Calculated properties

Within HSE06 ΔSCF on r2SCAN+rVV10 geometries, a C atom (in a molecule with no bond to the surface; bonded to H, 2 C and Ru; C-C 1.42 Å, C-Ru 2.22 Å; one of 6 alike) of intact adsorbed (benzene)(1,3-cyclohexadiene)ruthenium on amorphous SiO2 with a surface OH density of 4.1 nm⁻² (adsorbate coverage of 0.69 per nm²) (remark: not checked against measurements; one small patch, and a learned potential made the glass; the surface is metastable, as it has a lower form) is found to have a core-level C 1s binding-energy shift (relative to C bonded to H, 2 C and Ru in gaseous Ru(C6H6)(chd), 1.42, 1.42 and 2.21 Å from its heavy neighbours) of -0.10 eV. polar orthorhombic (Pca21) ZrO2 with La on 6.25% of the cation sites and compensating vacancies on 1.56% of the O sites ((001) film at -1% biaxial strain, one quasi-random Zr30La2O63 cell) was studied in r2SCAN+rVV10, where its effective coordination number of La equals 6.5, its mean bond length of La equals 2.389 Å, its effective coordination number of Zr equals 6.6, its mean bond length of Zr equals 2.137 Å, its effective coordination number of O equals 3.3 and its mean bond length of O equals 2.142 Å. The ligand transfer O* + SF4 → O-SF3* + F*, which hands F to a top Co atom (originally bonded to 5 O) on bare (100) facet of CoO (simulation cell with a 1.42 nm² cross-section parallel to the surface) was studied in r2SCAN+rVV10, where its length of the new F-Co bond in the product equals 1.83 Å and its length of the new S-O bond in the product equals 1.52 Å. Within LAK on r2SCAN geometries, a Zn atom (bonded to 4 O and 1 H; to 4 O without the defect; 2.23 Å from the defect) at interstitial H (charge -1; as H on metal; nearest metals Zn at 1.6 Å, Zn at 1.7 Å, Zn at 2.2 Å, Zn at 2.8 Å and Zn at 3.2 Å) in amorphous Ga-Zn-O with Ga:Zn = 1:5 (remark: such values missed their lab check; a learned potential made the glass; usually not the lowest form at this charge; includes a lasting rearrangement of the glass) is found to have a quadrupole coupling C_Q of ⁶⁷Zn of -25.4 MHz. A Ge-for-Si substitution neighboring a N-site vacancy in beta-trisilicon tetranitride (charge 0, spin 1/2, on the N site with 3 Si at a mean 1.73 Å, about Cs symmetry, nucleus: N with 3 Si at 1.74 to 1.75 Å, 1.74 Å from the atom with the most spin) was studied in DD-PBE0 on HSE06 geometries, where its isotropic ¹⁴N hyperfine coupling a equals 13.0 MHz, its axial ¹⁴N hyperfine coupling b (A∥ = a + 2b) equals 1.18 MHz, its quadrupole coupling eQVzz/h of ¹⁴N equals -2.37 MHz and its net spin on the atom (in its Voronoi cell) equals 0.024 electrons. Tetrakis(dimethylamido)molybdenum adsorbed on bare cobalt(0001) (cell footprint 0.84 nm²) was studied in RPBE//r2SCAN+rVV10 (remark: not checked against measurements; crowded by its periodic images), where its molecular adsorption energy (negative if bound) equals 0.77 eV. The reaction C6H15OSi* + H* → C6H16OSi at a full inhibitor layer of butyl(dimethylamino)dimethylsilane (bound by SiMe2(nBu)(NMe2) + H* → SiC6H15* + C2H7N; 2.5 per nm²) on OH-terminated amorphous HfO2 (6.7 OH nm⁻²) (cell footprint 1.19 nm²) was studied in r2SCAN+rVV10 (remark: this method missed its lab check on layers' densities and losses; one patch of a glass that a learned potential made), where its reaction energy (to the adsorbed products) equals 0.27 eV. a pair of neutral He and Sb atoms in vacuum (lowest-energy spin-unrestricted solution found) was studied in scalar-relativistic Hartree-Fock (remark: unlike r2SCAN's), where its net number of unpaired spins (1.8 Å apart) equals 3. the reaction cyclo[CCHCHCHCHCH]* → CHCHCHCHCHC* on Al-terminated γ-TiAl(110) was studied in RPBE//rev-vdW-DF2 (remark: not checked against measurements), where its reaction energy (each species adsorbed separately) equals 0.43 eV. Within DFT-PBEsol, Pd on Si's site paired with one Si vacancy in Pd2Si (P-62m) (remark: the same calculation in r2SCAN missed its lab check on diffusion in compounds; the crystal distorts easily, so it may depend on the cell) is found to have an effective formation energy (stoichiometric crystal at 300 °C) of 3.39 eV. an individual Ta adatom on the Ru(0001) slab with all fcc sites occupied by H atoms was studied in rev-vdW-DF2 (remark: the same calculation in r2SCAN+rVV10 missed its lab check on barriers; the adatom is metastable, as it's lower once it enters or rearranges the surface; it may sink or react before it hops), where its hopping diffusion barrier in the easiest direction equals 0.748 eV. Within DFT-HSE06, V_O near the a-HfO2/a-In2O3 interface (2.0 Å into the amorphous HfO2 from interface 1, total charge +2, reaction: H in the O vacancy + H on a nearby anion → the vacancy + H2) (remark: one path at one site in one model; the H2 is bound to the site; the end is hardly a minimum; not checked against measurements) is found to have a reverse barrier of 0.01 eV and a reaction energy (final less initial state) of 1.02 eV.